| Crystal | Symmetry | Method | Remark | εs |
|---|---|---|---|---|
| NbPtTl | F-43m | GGA-PBEsol | doubtful | 34.3 |